| Compound | Space group | System | Functional | Result |
|---|---|---|---|---|
| HfTiSe4 | P2/m, monoclinic | - | N12 | density of states N(E) averaged over approximately E_F ± 0.4 eV 0.303 states/eV per atom |
| MgScSe2 | P-3m1 | Cl substituting for Se (next to 3 Mg and 3 Sc), 1 in 18 | rMS-RPBEl | density of states N(E) averaged over approximately E_F ± 0.4 eV 0.385 states/eV per atom |
| Pt5S4Se3Te3 | P3m1 | neutral Te interstitial, 45-atom cell | r2SCAN | density of states N(E) averaged over approximately E_F ± 0.4 eV 0.262 states/eV per atom |
| Ta3Mo | Pmma, orthorhombic | - | HSE06 | density of states N(E) averaged over approximately E_F ± 0.4 eV 0.764 states/eV per atom |
| HfZrVTe6 | R3, rhombohedral | - | LDA | density of states N(E) averaged over approximately E_F ± 0.4 eV 0.517 states/eV per atom; spin polarization near the Fermi level 47.86 %; highest spin moment of any atom 1.416 μ_B |
| D019 MoCo3 | P63/mmc | Sc substituting for Co, 1 in 18 | PBEsol | density of states N(E) averaged over approximately E_F ± 0.4 eV 1.007 states/eV per atom; total spin magnetic moment of the cell 0.001 μ_B; highest spin moment of any atom 0.000 μ_B |
| Ca2MgCu3Sn4 | C222, orthorhombic | - | optB88-vdW | density of states N(E) averaged over approximately E_F ± 0.4 eV 0.364 states/eV per atom |
| Ca2Zn4InGa3 | C222 | - | r2SCAN+SOC | density of states N(E) averaged over approximately E_F ± 0.4 eV 0.314 states/eV per atom |
| CaAu | Cmcm | neutral Ca vacancy, 24-atom cell | OFR2 | density of states N(E) averaged over approximately E_F ± 0.4 eV 0.481 states/eV per atom |
| Pd8In2Bi | Cmmm | Cd substituting for In, 1 in 6 | HISS | density of states N(E) averaged over approximately E_F ± 0.4 eV 0.210 states/eV per atom |
| Ti3TaN | Pm-3m | neutral Ta vacancy, 40-atom cell | GAM | density of states N(E) averaged over approximately E_F ± 0.4 eV 0.764 states/eV per atom |
| SnGe13 | P1, triclinic | neutral native Ge interstitial (Ge_{i}), simulation box of 28 atoms | r2SCAN+rVV10 | density of states N(E) averaged over approximately E_F ± 0.4 eV 0.145 states/eV per atom |
| Ca2Pd3AuSi4 | P-4m2 | neutral Pd vacancy (site 3 of 3), 40-atom cell | r2SCAN | density of states N(E) averaged over approximately E_F ± 0.4 eV 0.444 states/eV per atom |
| CuAuIn | Imma, orthorhombic | - | PBEsol | density of states N(E) averaged over approximately E_F ± 0.4 eV 0.315 states/eV per atom |
| La2Cu2GeSn | P-6m2, hexagonal | - | r2SCAN | density of states N(E) averaged over approximately E_F ± 0.4 eV 0.421 states/eV per atom |
| Cu5In | Cmmm, orthorhombic | substitutional Zn on the Cu site (Zn_{Cu}) (site 1 of 3), 1 out of 30 | LDA | density of states N(E) averaged over approximately E_F ± 0.4 eV 0.298 states/eV per atom |